First-principles data

Q: What does hybrid DFT (HSE06) give for InScN$_2$ in C2/c, no. 15?
A: The theoretical largest gap near E$_F$ is 2.797 eV and the theoretical energy gap between occupied and unoccupied states is 2.797 eV.